{"compound": "isolated Pt adatom on the bare NiAl(110) surface", "method": "r2SCAN+rVV10", "remark": "this method missed its lab check on metal adatoms", "Eb of the adatom relative to the free atom (negative = bound) [eV]": -5.698}
{"compound": "gas-phase ligand exchange Al(CH3CH(CH3)O)(CH3)2 + GeH4 → AlH(CH3)2 + GeH3OCH(CH3)2", "method": "ωB97X-D3(BJ)", "bond length r(Al–O) (reactant 1, reacting bond) [angstrom]": 1.70, "Mayer bond index for the Al-O bond that reacts in the first reactant": 1.14, "atomic charge of Al in the first reactant from Hirshfeld population analysis [e]": 0.61, "Ge–H bond length (reacting bond, second reactant) [angstrom]": 1.53, "Mayer bond order of the reacting Ge-H bond in the second reactant": 0.96, "Hirshfeld partial charge on the Ge atom of the second reactant [e]": 0.24}
{"compound": "tetragonal IrO₂", "space_group": "P4₂/mnm", "system": "interstitial Ge (Geᵢ)", "method": "PBEsol on r2SCAN geometries", "remark": "not checked against measurements; it pushes an atom of Ir off its site", "Ge defect formation energy (reference: elemental bulk Ge) [eV]": 3.44}
{"compound": "hydroxylated (0001) surface of α-Al₂O₃ at a bridging OH coverage of 15.3 nm⁻²", "system": "band of the O-H stretch of hydrogen-bonded OH bonded to two Al (the higher in wavenumber of 2 such; one mode per cell) at the reacting site before the step O-SiMe3* + AlMe3 → O-AlMe2* + SiMe4 (earlier: SiMe3(NMe2) binds at O-H and loses NMe2 as HNMe2), 1.4 nm² supercell", "method": "DFT-PBEsol", "bond length averaged over the stretching bonds [angstrom]": 0.971}
{"compound": "tetragonal (P42/nmc) Hf0.5Zr0.5O2 with Ba on 3.12% of the cation sites and compensating vacancies on 1.56% of the O sites", "system": "clamped to the polar phase's (001) plane at 0% biaxial strain, in its own lowest orientation, one quasi-random Zr16Hf15BaO63 cell", "method": "DFT-PBEsol", "remark": "the same calculation in r2SCAN+rVV10 missed its lab check; the tetragonal cell is distorted, and is tetragonal only on average", "film energy relative to the polar orthorhombic phase (Pca2_1) film [meV per formula unit]": 52.9}
{"compound": "Ge–N bond cleavage in GeF₃-NH₂ (a cluster model of an oxidized germanium nitride surface) by HF₂⁻ in aqueous solution", "system": "3 extra explicit H2O, [etchant] = 1 M, second alternative to the lowest path found, associative", "method": "r2SCAN-D4/SMD//B3LYP-D4", "remark": "this method missed its lab check; rough, as a constrained structure stands in for a saddle", "free energy of activation ΔG_act (25 °C, max. rise from reactants or any prior minimum) [kJ/mol]": 88.0}
{"compound": "one Pb atom on a free-standing octahedral (1T) PtSe₂ monolayer missing one Se atom from the upper face and a nearest Se atom from the lower face", "system": "at the relaxed adatom position", "method": "r2SCAN+rVV10", "q_Bader(Pb) [e]": 0.70, "Pb magnetic moment (Hirshfeld) [Bohr magnetons]": 0.00, "net spin moment [Bohr magnetons]": 0.0, "distance of closest approach between Pb and Pt atoms [angstrom]": 2.77}
{"compound": "layer of F adatoms on Sc-terminated ScSi(010)", "system": "axes c < a < b, 10.3 F atoms/nm²", "method": "rev-vdW-DF2", "remark": "this method missed its lab check on pure metals", "average F adsorption energy referenced to gaseous HF less half a H₂ molecule, negative if exothermic [eV]": -2.05}
{"compound": "α-cristobalite SiO₂(101) slab bearing 4.9 single silanols (≡Si-OH) per square nanometer of surface", "system": "gain peak (mostly the O-H stretch of OH bonded to Hf and Si) in the infrared difference spectrum (after less before, reacting groups only, field normal to the surface, 20 cm-1 line width) of the step O-HfCl3* + MeNH2 → O-HfCl2(NHMe)* + HCl (earlier: HfCl4 binds at O-H and loses Cl as HCl), 1.6 nm² supercell", "method": "r2SCAN+rVV10", "remark": "such values missed their lab check in r2SCAN+rVV10; the product may have lower forms", "ω_harm [cm^-1]": 3669}
{"compound": "bare Ti(0001)", "system": "surface Ti atom (bonded to 9 Ti, and to 3 C, O and Mo of the adsorbate; 0.1 Å above the adsorbate-free surface's top heavy atom) beside reacted Mo(CO)6 (split into C4MoO4 (on Ti), C (on Ti), O (on Ti) and CO (on Ti)), coverage 0.84 per nm²", "method": "r2SCAN+rVV10", "remark": "other products may be lower", "smallest bonded Ti–Ti distance [angstrom]": 2.74, "maximum bond distance r_max(Ti–Ti) [angstrom]": 3.13, "distance from Ti to the nearest C atom of the adsorbate [angstrom]": 2.05, "longest surface–adsorbate Ti–C bond [angstrom]": 2.12, "interatomic distance of the Ti-O bond (substrate to adsorbate) [angstrom]": 2.23, "interatomic distance of the Ti-Mo bond (substrate to adsorbate) [angstrom]": 2.58}
{"compound": "excess sulfur atom in a-Ti₄₂Si₈N₅₀", "system": "averaged over cells, excluding ZPE", "method": "RPBE on rescaled r2SCAN geometries", "remark": "not checked against measurements; a cell of the glass isn't fully settled; the settled glass's own saddles weren't calculated, which makes the barrier unsure; for H in metallic glasses such barriers are mostly above the measured ones; a learned potential made the glass", "energy barrier to permeation per permeating atom measured from gas-phase S₂ (S = 1) [eV]": 1.38}
{"compound": "bixbyite In2O3", "space_group": "Ia-3", "system": "Mo on In's site next to Si on In's site, charge +2, spin 1, on the In site with 6 O at a mean 2.19 Å and the In site with 6 O at a mean 2.19 Å, about C1 symmetry, nucleus: Si with 4 O at 1.68 to 1.70 Å, part of the defect, 3.38 Å from the atom with the most spin", "method": "DD-PBE0 on HSE06 geometries", "spin density integrated over the atom's Voronoi cell [electrons]": 0.002}
{"compound": "O_i near the a-Al₂O₃/a-InGa₃Zn₂O₈ interface", "system": "distance to interface 1 = 2.4 Å, in a-Al₂O₃, local coordination 3 Al + 1 O at q = 0, 4 Al at q = -2", "method": "hybrid DFT (HSE06)", "remark": "one site in one model; a metastable level; this method missed its lab check", "0/-1 trap level above the valence band edge of amorphous InGa₃Zn₂O₈ [eV]": 2.64, "energy from the 0/-1 transition level up to the amorphous InGa₃Zn₂O₈ CBM [eV]": 0.22, "0/-1 trap level above the valence band edge of amorphous Al₂O₃ [eV]": 2.33, "energy from the 0/-1 transition level up to the amorphous Al₂O₃ CBM [eV]": 3.10, "-1/-2 trap level above the valence band edge of amorphous InGa₃Zn₂O₈ [eV]": 2.07, "energy from the -1/-2 transition level up to the amorphous InGa₃Zn₂O₈ CBM [eV]": 0.79}
{"compound": "cluster of 2 Bi atoms on freestanding single-layer MoS₂ with one S vacancy per 16 top-layer S sites", "system": "lowest-energy structure found, unreacted with the surface", "method": "HSE06+D3(BJ)//r2SCAN+rVV10", "remark": "the same calculation in r2SCAN+rVV10 missed its lab check; each separated part has a vacancy of its own; the flat form isn't level", "per-atom dissociation energy of the supported cluster into isolated adatoms [eV]": -1.18, "ΔE for detaching one adatom to infinite separation on the surface [eV]": -2.35}
{"compound": "the gas-phase protolysis MoH2(EtCp)2 + N2H4 → MoH2(NH2NH)(EtCp) + EtCpH", "system": "EtCpH: 1-ethylcyclopentadiene", "method": "PW6B95-D3(BJ)//ωB97X-D3(BJ)", "remark": "the same calculation in ωB97M-V missed its lab check on activation energies", "enthalpic barrier at 298 K from infinitely separated reactants along the singlet reaction path [kJ/mol]": 157.7}
{"compound": "H/Si(100)-(2×1) with one H at each end of every dimer", "system": "reaction Si-H* + Al(NMe2)3 → Si-Al(NMe2)2* + HNMe2 (ligand exchange on a hydrogen-ended surface), 1.18 nm² surface cell", "method": "r2SCAN+rVV10", "ZPVE correction to ΔE‡ referenced to the adsorbed reactants [eV]": -0.03, "zero-point energy of the transition state relative to that of the isolated reactants [eV]": -0.04, "zero-point energy correction to the adsorption energy before reaction [eV]": -0.01, "zero-point contribution to the reaction energy, with reactants and products each at infinite separation [eV]": 0.07}
{"compound": "tetragonal ordered Mg₀.₅Zn₀.₅Se", "space_group": "P-4m2", "system": "substitutional Au impurity at the Mg site (Au(Mg)), chemically ordered alloy", "method": "hybrid DFT (HSE06)", "remark": "a lower state may be missing", "ZPL of the conduction-band-to-defect transition (initial charge state 0) [eV]": 1.84, "dFC (electron capture, initial charge state 0) [eV]": 0.26, "mean phonon energy ħω for electron capture at q = 0 [meV]": 28, "lower bound to the Huang-Rhys S factor for electron capture at a centre in charge state 0": 9.4, "classical CC-diagram barrier to nonradiative electron trapping by a defect of charge 0 [eV]": 2.40, "emission peak energy for radiative electron capture in charge state 0 [eV]": 1.58}
{"compound": "wurtzite ZnO", "system": "substitutional Ga impurity at the Zn site neighboring a substitutional Ag impurity at the Zn site (Ga(Zn)–Ag(Zn)), charge +1, spin 1/2, about C1 symmetry, nucleus: O with 3 Zn at 1.97 to 1.99 Å and 1 Ag at 2.15 Å, 2.15 Å from the atom with the most spin", "method": "r2SCAN on HSE06 geometries", "remark": "in a test radical the isotropic part was over 25% off the all-electron value", "isotropic hyperfine parameter a for ¹⁷O [MHz]": -53.5, "¹⁷O anisotropic hfi parameter (A∥ − a)/2 [MHz]": -32.5}
{"compound": "regular Si-Si bond with added N near the interface of Si₄O₅N₂ on Si(001)", "system": "a-Si₄O₅N₂ side of interface 2, d = 0.1 Å", "method": "hybrid DFT (HSE06)", "remark": "one site in one model; shallow levels aren't counted; the defect moves or rebonds away from this site", "equilibrium charge state at EF = E_VBM of Si [e]": 1, "thermodynamically stable charge state for EF at the Si CBM [e]": -1}
{"compound": "Ruddlesden-Popper phase Ba₃Hf₂O₇", "system": "(001) film at -2% biaxial strain, space group Ccce, the ideal Ruddlesden-Popper cell's axes a ≤ b", "method": "r2SCAN+rVV10", "remark": "this method missed its lab check; its symmetry isn't settled; r2SCAN+rVV10 missed a lab check of how strain shifts anatase's soft mode", "frequency of the soft mode polarized along a [cm^-1]": 123, "frequency of the b-polarised soft phonon [cm^-1]": 123, "soft-mode frequency along the c axis [cm^-1]": 135, "relative contribution of the soft mode to the lattice dielectric constant along a": 0.13, "fraction of the b-axis ionic permittivity due to the soft mode": 0.13, "relative weight of the soft mode in the phonon part of the permittivity (E ∥ c)": 0.28}
{"compound": "galena (PbS)", "space_group": "Fm-3m", "system": "substitutional Br impurity at the S site (Br(S))", "method": "r2SCAN+rVV10 with HSE06 band edges + a hydrogenic model with r2SCAN's band mass", "remark": "spin-orbit coupling matters here, and is left out; this method missed its lab check", "ε(+/0) − Ev [eV]": 0.80, "Ec − ε(+/0) [eV]": 0.00}
{"compound": "gas-phase reaction BCl₃ + CH₃CH₂OH → BCl₂OCH₂CH₃ + HCl", "method": "PBE0-D3(BJ)//ωB97X-D3(BJ)", "ΔH of reaction at 298 K [kJ/mol]": -64.9}
{"compound": "vapor-phase ligand metathesis of W(CH₃)₃Cl₃ with Al(CH₃)₃ giving W(CH₃)₄Cl₂ and Al(CH₃)₂Cl", "method": "ωB97M-V//ωB97X-D3(BJ)", "κ_Eckart (highest TS, 100 °C)": 1, "κ_Eckart (highest TS, 200 °C)": 1, "κ_Eckart (highest TS, 300 °C)": 1, "κ_Eckart (highest TS, 400 °C)": 1}
{"compound": "added Sn atom in a-TiO₂", "system": "q = +4 e, Fermi level in mid-gap, arithmetic mean over the global-minimum sites of the cells", "method": "PBEsol on r2SCAN geometries", "remark": "not checked against measurements; a learned potential made the glass", "solution energy with respect to elemental bulk Sn [eV]": -2.88, "E_sol (ref. free Sn atom) [eV]": -6.44}